First-principles data

When the (010) orthorhombic ordered PdSi$_{0.5}$Ge$_{0.5}$ surface (space group Pmc2$_1$) (12.3-Å-thick slab) is calculated with GGA-PBE (remark: doubtful: it includes the strain energy of another functional's geometry), the surface energy σ is 1.39 J/m². We ran GGA-PBEsol on a neutral Hf monovacancy (V$_{\mathrm{Hf}}$) in tetragonal hafnium carbide (space group I4/mmm) (in-plane strain: +0.5% biaxial, plane: (001), cell size: 32 atoms, μ_Hf at the Hf-rich limit) and found that its E$_{form}$ is 9.54 eV. We ran rev-vdW-DF2 on a neutral S monovacancy (V$_{\mathrm{S}}$) (site 3 of 3) in trigonal HfMoS$_3$Te (space group P3m1) (24-site supercell, all Δμ = 0 relative to the elemental phases) and found that its E$_{form}$ is 3.58 eV. When the (11-20) face of trigonal La$_3$LuO$_6$ (lanthanum lutetium oxide) (space group P3m1) (7.7-Å-thick slab) is calculated with GGA-PBE, the calculated energy band gap is 2.77 eV. We ran r²SCAN on the (0001) dhcp palladium surface (15.8-Å-thick slab) and found that its work function Φ is 5.23 eV. In experiments on Pd (Fm-3m), the work function is 4.98 eV (mean value over faces). We ran HSEsol on neutral antisite Sn on the Se sublattice (Sn$_{\mathrm{Se}}$) (next to 1 Ge and 2 Sn) in a sheet of Sn$_2$GeSe$_6$ (27-atom supercell) (remark: doubtful) and found that its CBM depth below vacuum is 4.63 eV. When neutral antisite Al on the Ga sublattice (Al$_{\mathrm{Ga}}$) in tetragonal GaAl$_2$As$_3$ (gallium aluminum arsenide) (space group I-4m2) (30-site supercell, all Δμ = 0 relative to the elemental phases) is calculated with LAK (remark: doubtful: it includes the strain energy of another functional's geometry), the E$_{form}$ is -0.21 eV. When the (001) orthorhombic calcium iodide surface (space group Pnnm) (6.8-Å-thick slab) is calculated with HSE06@PBE, the calculated minimum vertical band gap is 4.511 eV. When orthorhombic Cs$_4$AgAu$_3$O$_4$ (cesium silver gold oxide) (space group Fmm2) is calculated with GGA-PBEsol, the transverse wave speed c$_T$ in a polycrystalline solid is 1.187 km s⁻¹ and the θ$_D$^el is 133.7 K. We ran GGA-PBE on a neutral O monovacancy (V$_{\mathrm{O}}$) (site 1 of 6) in monoclinic ordered W$_{0.5}$Mo$_{0.5}$O$_3$ (space group Pm) (32-atom supercell) (remark: doubtful) and found that its total magnetic moment per cell is 0.205 μ_B and its maximum atom-resolved spin moment is 0.116 μ_B. We ran r²SCAN on a Ge substitutional on Si (Ge$_{\mathrm{Si}}$) (site 1 of 4) in monoclinic TiPt$_3$Si$_4$ (titanium platinum silicide) (space group Pm) (1 in every 16 substituted) and found that its electronic DOS in a window of about ±0.4 eV centered on the Fermi energy is 0.443 states/eV per atom. We ran GGA-PBEsol on an As substitutional on Se (As$_{\mathrm{Se}}$) (next to 3 Cd and 3 Sn) in trigonal SnCd$_2$Se$_2$Te (space group P3m1) (1 in every 8 substituted) and found that its electronic DOS in a window of about ±0.4 eV centered on the Fermi energy is 0.198 states/eV per atom. When a sheet of hexagonal WPI (space group P6$_3$mc) (layer count 3) is calculated with r2SCAN+rVV10, the energy of cleavage is 1.07 J/m². When Al5P4As (space group R3m) is calculated with revPBE+D3, the m$_e$* is 0.33 m0. When a neutral Co monovacancy (V$_{\mathrm{Co}}$) in tetragonal AgCoAl intermetallic (space group I4mm) (27-atom supercell) is calculated with GGA-PBEsol, the average outward relaxation of the first-neighbor shell around the defect is -0.101 angstrom and the largest atomic shift in the host crystal is 0.128 angstrom. We ran GGA-PBE on the (100) orthorhombic scandium tantalate surface (space group Cmmm) (10.0-Å-thick slab) and found that its ionization potential (IP) is 6.28 eV. We ran GGA-PBE on a neutral N vacancy (next to 2 Hf and 4 Ti) in Hf3TiC2N2 (space group P4mm) (32-atom cell, from the pure elements) and found that its E$_{form}$ is 2.51 eV. We ran LDA on a neutral Ga monovacancy (V$_{\mathrm{Ga}}$) (site 1 of 3) in trigonal In$_3$Ga$_3$As$_5$Sb (space group P3m1) (36-atom supercell) (remark: doubtful) and found that its total magnetic moment per cell is 0.989 μ_B. When the (11-20) surface of GaAlNP (space group P3m1) (7.0 Å film) is calculated with PBE+D4, the calculated minimum vertical band gap is 1.148 eV. When the (100) face of orthorhombic Th$_2$CoN$_3$ (thorium cobalt nitride) (space group Immm) (5.3-Å-thick slab) is calculated with GGA-PBEsol, the surface energy σ is 2.45 J/m². We ran MACE-MPA-0 (machine-learned potential) on hexagonal Li$_{18}$SbAs$_5$ (space group P-62m) and found that its bulk modulus B is 36 GPa. When In5GaAs5P (space group Pm) is calculated with MACE-MPA-0+D3(BJ) (machine-learned potential), the bulk modulus B is 61 GPa. When B2 MgRh is calculated with revPBE, the average v$_F$ is 6.021 10⁵ m/s. When the (110) cubic gallium antimonide surface (17.6-Å-thick slab) is calculated with TPSS, the CBM depth below vacuum is 4.04 eV. As measured, it has an electron affinity of 4.06 eV (single crystal, (110) face, photoelectric threshold minus gap). We ran PET-OMAD-S (machine-learned potential) on tetragonal AlSnN$_2$Br (space group I-4m2) and found that its c$_{44}$ is 61.09 GPa, its Hill-averaged Poisson ratio is 0.281, its polycrystalline P-wave velocity is 6.043 km s⁻¹, its transverse wave speed c$_T$ in a polycrystalline solid is 3.334 km s⁻¹ and its θ$_D$^el is 443.4 K. When an In substitutional on Si (In$_{\mathrm{Si}}$) in rhombohedral ordered Sn$_{0.25}$Si$_{0.25}$Ge$_{0.5}$ (space group R3m) (1 in every 7 substituted) is calculated with GGA-PBE, the substitutional energy is -0.04 eV. We ran HSE06@PBE on the (010) monoclinic ordered AlP$_{0.2}$As$_{0.6}$Sb$_{0.2}$ surface (space group Cm) (8.1-Å-thick slab) and found that its CBM depth below vacuum is 3.89 eV. When monoclinic K$_2$H$_4$PN (space group Pm) is calculated with MACE-MPA-0+D3(BJ) (machine-learned potential), the V/N is 16.5 Å³ per atom. We ran PBE+D3 on CsRb3Cl2Br2 (space group I4/mmm) and found that its formation energy per atom is -2.05 eV atom⁻¹. We ran GGA-PBE on the (100) surface of TaWN2 (space group Imm2) (4.4 Å film) and found that its surface energy σ is 2.54 J/m². When the (11-20) trigonal ordered ZnS$_{0.5}$Se$_{0.5}$ surface (space group P3m1) (5.9-Å-thick slab) is calculated with r²SCAN, the CBM depth below vacuum is 3.40 eV. When a neutral Ge vacancy (9-fold site) in SrSc2HfGe2 (space group I4mm) (30-atom cell) is calculated with r²SCAN (remark: doubtful: the average over energy may be far from the value at the Fermi level itself, and can even change the other way), the electronic DOS in a window of about ±0.4 eV centered on the Fermi energy is 0.930 states/eV per atom.